Calculated properties

formula  symmetry  system  method  remark  result
niobium trialuminide  I4/mmm  TiAl3 prototype, Pearson symbol tI8  DFT-r2SCAN  -  q_Bader(Al) on the Al site with 8 Al and 4 Nb nearest neighbours 0.14 e; Bader charge of Nb on the site beside 12 Al -0.62 e
chlorinated (0001) surface of α-Al2O3 carrying 5.1 terminal (singly bonded) Cl and 5.1 bridging OH per nm²  -  surface Al atom (bonded to 3 O and Cl, and to O of the adsorbate; 1.9 Å below the adsorbate-free surface's top heavy atom; one of 2 alike) beside the adsorbed product of the step O-H* + Ti(OiPr)4 → O-Ti(OiPr)3* + iPrOH, coverage = 0.73/nm2  r2SCAN on r2SCAN+rVV10 geometries  the product may have lower forms  ground-state Bader charge of Al 2.48 e; Bader charge of Al with the core hole (hole charge included) 2.86 e; peak-to-peak variation of the initial-state aluminum 2p3/2 shift among like atoms 0.11 eV
ruthenium monosilicide  Pm-3m  Al at the Ru position  DFT-r2SCAN  -  net Bader charge of aluminum 2.17 e; magnetic moment on the Al atom 0 Bohr magnetons; relaxation volume 3.6 Å³; shortest Al-Si interatomic distance 2.59 angstrom; shortest Al-Ru interatomic distance 2.86 angstrom
wurtzite aluminum nitride  -  Hf at the Al position neighboring Mg at the Al position, in the q = 0 charge state  DFT-r2SCAN  -  Bader effective charge of an individual Al atom at a distance of 3.7 Å from the defect center 2.40 e; average partial charge from Bader analysis of 2 aluminum atoms 4.1 Å away from the defect center 2.40 e; Bader effective charge of an individual N atom at a distance of 4.3 Å from the defect center -2.40 e; average partial charge from Bader analysis of 2 aluminum atoms 4.3 Å away from the defect center 2.40 e
fluorinated monoclinic HfO2(001) surface with 7.6 bridging F atoms per nm²  -  Al atom (bonded to 3 Cl, and to O of the surface) of intact adsorbed AlCl3, coverage = 0.95/nm2  r2SCAN on r2SCAN+rVV10 geometries  one of several forms of this termination; the surface is metastable, as it has a lower form  ground-state Bader charge of Al 2.41 e; Bader charge of Al with the core hole (hole charge included) 2.62 e; Bader electrons gained by the adsorbate upon core-hole creation (overestimates the charge transfer) 0.20
hexagonal La2O3  P-3m1  Al on La's site next to Hf on La's site, charge +1, atom: Al with 4 O at 1.77 to 1.81 Å, part of the defect  DFT-r2SCAN  -  ground-state Bader charge of Al 2.46 e
rhombohedral LaAlO3  R-3c  N on O's site next to a vacancy of O, charge -1, atom: Al with 1 N at 1.89 Å and 4 O at 1.89 to 1.92 Å, 1.9 Å from the defect  DFT-r2SCAN  -  ground-state Bader charge of Al 2.17 e; change in Al Bader charge relative to the perfect crystal -0.35 e
trimolybdenum silicide  Pm-3n  additional atom of aluminum, kick-out configuration on an Si site  DFT-r2SCAN  -  net Bader charge of aluminum 1.48 e; magnetic moment on the Al atom 0 Bohr magnetons; relaxation volume 22.8 Å³; shortest Al-Si interatomic distance 2.42 angstrom; shortest Al-Mo interatomic distance 2.65 angstrom
4H-silicon carbide  -  Al at the Si position neighboring a C self-interstitial, 4H polytype, charge -1, on the Si site with 4 C at 1.88 to 1.89 Å and the C site with 4 Si at 1.88 to 1.90 Å, atom: Al with 5 C at 1.95 to 2.12 Å, part of the defect  DFT-r2SCAN  -  ground-state Bader charge of Al 2.31 e
B3 aluminum arsenide  -  C at the As position neighboring a H interstitial defect, in the q = -2 charge state  DFT-r2SCAN  -  average partial charge from Bader analysis of 2 aluminum atoms 1.4 Å away from the defect center 2.11 e; average partial charge from Bader analysis of 2 aluminum atoms 2.9 Å away from the defect center 2.07 e; average partial charge from Bader analysis of 2 arsenic atoms 3.2 Å away from the defect center -1.97 e; average partial charge from Bader analysis of 2 arsenic atoms 3.3 Å away from the defect center -1.97 e; average partial charge from Bader analysis of 2 aluminum atoms 3.6 Å away from the defect center 1.99 e; average partial charge from Bader analysis of 2 arsenic atoms 4.0 Å away from the defect center -1.93 e
clean Co(0001) surface  -  Al atom (in C2H6Al; bonded to 2 C, and to 3 Co of the surface) of the adsorbed product of the step AlMe3 → AlMe2* + Me*, coverage = 1.19/nm2  r2SCAN on r2SCAN+rVV10 geometries  the product may have lower forms  ground-state Bader charge of Al 1.99 e; Bader charge of Al with the core hole (hole charge included) 1.23 e; Bader electrons gained by the adsorbate upon core-hole creation (overestimates the charge transfer) 1.47
bare β-Ga2O3(010)  -  Al atom (in C2H6Al; bonded to 2 C, and to 2 O of the surface) of reacted AlMe3 (split into C2H6Al (on Ga and O) and CH3 (on Ga)), coverage 0.73 per nm²  r2SCAN on r2SCAN+rVV10 geometries  the surface is metastable, as it has a lower form; other products may be lower  ground-state Bader charge of Al 2.38 e; Bader charge of Al with the core hole (hole charge included) 2.61 e; Bader electrons gained by the adsorbate upon core-hole creation (overestimates the charge transfer) 0.31